Crystal  Space group  System  Theory  Remark  Isotropic part of the ²⁹Si hyperfine tensor [MHz]  ²⁹Si dipolar hyperfine coupling T (A∥ = a$_{iso}$ + 2T) [MHz]
diamond cubic Si  Fd-3m  Pt on Si's site next to Sb on Si's site, charge 0, spin 1/2, about Cs symmetry, nucleus: Si with 1 Pt at 2.30 Å and 3 Si at 2.32 to 2.41 Å, 2.3 Å from the atom with the most spin, mean of 2 alike  PBEsol on HSE06 geometries  rough, as it's sensitive to the k-mesh; the isotropic part lacks core polarization  -7.54  -3.64